Calculated properties

Calculations on the (100) facet of monoclinic GeSiN2O [P21] (19.2 Å thin film) with PBE+D3(BJ) yield an ionization energy of 6.7 eV.